First-principles data

According to HSE06, hexagonal SiTiZr (P-62m, No. 189) has an incompressibility of 150 GPa.

According to r2SCAN, hexagonal B2PuRu3 (P6/mmm, No. 191) (remark: doubtful) has an incompressibility of 232 GPa.

At the HISS level, orthorhombic Nb2Pd (Fmmm, No. 69) shows an incompressibility of 201 GPa.

At the MACE-MPA-0 (machine-learned potential) level, tetragonal Ag2CoY3 (P4/mmm, No. 123) shows an incompressibility of 69 GPa.

At the PBEsol level, PdCuSn4 (P4/mmm) shows an incompressibility of 84 GPa.

At the PET-OMAD-S (machine-learned potential) level, orthorhombic AlSZr3 (Cmcm, No. 63) (remark: doubtful: it relaxed to a cell whose proportions differ from the given one's by over 8%) shows an incompressibility of 110 GPa.

At the PBEsol level, tetragonal In2TiZn (P4/mmm, No. 123) shows an incompressibility of 96 GPa.

At the r2SCAN level, tetragonal IrMgSc2 (P4/mmm, No. 123) shows an incompressibility of 72 GPa.

At the MACE-MPA-0+D3(BJ) (machine-learned potential) level, trigonal Mg4O8PbSi (P3m1, No. 156) shows an incompressibility of 101 GPa.

At the PET-OMat-S (machine-learned potential) level, tetragonal CoMn4Nb5 (P4/mmm, No. 123) shows an incompressibility of 197 GPa.

According to r2SCAN, tetragonal Ir2Sc3Zn (P4/mmm, No. 123) has an incompressibility of 131 GPa.

According to MACE-MPA-0 (machine-learned potential), monoclinic MoPt2Se5Te (Cm, No. 8) (remark: doubtful: it relaxed to a cell whose proportions differ from the given one's by over 8%) has an incompressibility of 27 GPa.

According to MACE-MPA-0 (machine-learned potential), tetragonal CuLa2O2PdSb2 (P-4m2, No. 115) has an incompressibility of 74 GPa.

At the SevenNet-l3i5 (machine-learned potential) level, hexagonal AlCu6Sn (P-6m2, No. 187) shows an incompressibility of 121 GPa.

At the PET-OMat-S (machine-learned potential) level, trigonal Hg5MgS2Te4 (P3m1, No. 156) shows an incompressibility of 36 GPa.

At the MACE-MPA-0 (machine-learned potential) level, tetragonal Sc3Zn4 (I4/mmm, No. 139) shows an incompressibility of 66 GPa.

Experiment gives GaS (P63/mmc) a bulk modulus of 37 GPa. According to LDA, GaS (Fm-3m) has an incompressibility of 85 GPa.

At the PBEsol level, Sr2In6Cd (P-3m1) shows an incompressibility of 42 GPa.

At the PBEsol level, tetragonal AgCrRh6 (P4/mmm, No. 123) shows an incompressibility of 257 GPa.

At the rVV10 level, C8H24Ga2N2 (P21/c) shows an incompressibility of 10 GPa.

According to PET-OMAD-S (machine-learned potential), orthorhombic CPZr3 (Cmcm, No. 63) has an incompressibility of 153 GPa.

At the PET-OMat-S (machine-learned potential) level, cubic AlNiTi6 (Pm-3, No. 200) shows an incompressibility of 113 GPa.

At the rev-vdW-DF2 level, triclinic FN (P-1, No. 2) shows an incompressibility of 6 GPa.

At the HSE06 level, tetragonal AgAuLu (I4mm, No. 107) shows an incompressibility of 96 GPa.